Task: estimate the r2SCAN+rVV10 result for the reaction Ti-O + H2O → Ti-OH + H-O of one molecule with one Ti-O bond in TiSi₂O₆ (amorphous) (at one 1.8 Å bond picked as typical, with the attacked Ti bonded to 5 O, and the leaving O to 1 Si and 1 Ti at an angle of 123° to the bond, with the molecule beside it, before it reacts) (remark: a learned potential made the glass; other bonds change too).
Answer: Ti–O distance (attacked atom to leaving atom) 1.82 Å, r(Ti_attacked–O_molecule) 4.93 Å, O(molecule)–H(transferred) distance 0.98 Å and leaving O–transferred H separation 4.68 Å